First-principles data

Task: estimate the HSE06 at r2SCAN's lattice result for the (O_i + C_Si) complex in Si (charge 0, Cs symmetry).
Answer: ⟨d(O–Si)⟩ (defect O, 2 neighbors, 64-site cell, 1 k-point) 1.615 angstrom and ⟨d(C–Si)⟩ (defect C, 4 neighbors, 64-site cell, 1 k-point) 2.000 angstrom